Crystal  Space group  Case  Method  Remark  top zone-centre optical mode [cm-1]
MgCd2Zn2Te5  Imm2  -  PET-OMat-S (machine-learned potential)  without LO-TO splitting  272
Sr3Sc2O5Te  P4/mmm  -  PBEsol  without LO-TO splitting  741
Be3ZnSeTe3  R3m  -  PET-OMAD-S (machine-learned potential)  without LO-TO splitting  530
SrMg2La  P4/mmm  -  MACE-MPA-0 (machine-learned potential)  without LO-TO splitting  181
AuInTe2  I-42d  with the lattice vectors of AgInTe2  PET-OMat-S (machine-learned potential)  without LO-TO splitting  145
SnSi5  I-4m2  +3.6% uniaxial strain along [110]  PBEsol  without LO-TO splitting  461
Ni2AuGa  Fm-3m  -  MACE-MPA-0 (machine-learned potential)  without LO-TO splitting  184
ordered Zr0.75Ti0.25S2  R-3m  pressure: 2 GPa  r2SCAN+D3(BJ)  without LO-TO splitting  350
Sr2Cu2Zn  Immm  -  PET-OMAD-S (machine-learned potential)  without LO-TO splitting  211
CaAcGaO4  I4mm  on the lattice of SrAcGaO4  PBEsol  without LO-TO splitting  598
Nb3MoAl2C2  P3m1  -  PBEsol  without LO-TO splitting  658
NiCu5Sn2  Amm2  -  PBEsol  without LO-TO splitting  230
Sr2SnI6  C2/m  +1.5% biaxial strain in the (001) plane  LDA  without LO-TO splitting  150
ScCd3AlO6  R3m  -  PBEsol  without LO-TO splitting  689
ZrSnO4  I-4m2  biaxial ε∥ = +2.4%, (001) plane  PET-OMat-S (machine-learned potential)  without LO-TO splitting  618
In3AlN3P  P3m1  -  SevenNet-0 (machine-learned potential)  without LO-TO splitting  506
MgInBr2Cl  P4/mmm  under uniaxial strain of +3% in the [110] direction, other dimensions fixed  PBEsol  without LO-TO splitting  339
ordered GaSe0.75S1.25  P1  -  r2SCAN  without LO-TO splitting  406
KNa2TlBrCl3  Pm  biaxial ε∥ = +3%, (001) plane  CAM-B3LYP  without LO-TO splitting  157
LaAlO3  Imma  on the lattice of YAlO3  PBEsol  without LO-TO splitting  837
YNbSe4  C2/c  +2% biaxial strain in the (010) plane, other dimensions held  PBEsol  without LO-TO splitting  265
BaLaO2Cl  P4mm  -  PBEsol  without LO-TO splitting  395
Cs2AgRhH6  P-3m1  -  HSE06  without LO-TO splitting  1848
Ta3Cd  Cmmm  -  PBEsol  without LO-TO splitting  169